Simulation summary

We ran DFT-r2SCAN on Au$_{2}$Pd$_{6}$Ti (Fmmm) and found that its interband ε$_{2}$ at 0.5 eV is 54, its interband ε$_{2}$ at 0.75 eV is 35, its interband ε$_{2}$ at 1 eV is 37, its interband ε$_{2}$ at 1.25 eV is 39, its interband ε$_{2}$ at 1.5 eV is 39 and its interband ε$_{2}$ at 2 eV is 29.
We ran DFT-r2SCAN on SrZn$_{13}$ (Fm$\bar{3}$c) and found that its interband ε$_{2}$ at 3 eV is 20 and its interband ε$_{2}$ at 5 eV is 3.4.
When YPtSn3 (Cmmm) is calculated with DFT-r2SCAN, the interband ε$_{2}$ at 3 eV is 15 and the interband ε$_{2}$ at 5 eV is 8.2.
We ran DFT-r2SCAN on AgAl$_{3}$Ge$_{2}$Sr$_{3}$ (P$\bar{6}$2m) and found that its interband ε$_{2}$ at 0.5 eV is 10, its interband ε$_{2}$ at 0.75 eV is 15, its interband ε$_{2}$ at 1 eV is 36, its interband ε$_{2}$ at 1.25 eV is 37, its interband ε$_{2}$ at 1.5 eV is 25 and its interband ε$_{2}$ at 2 eV is 29.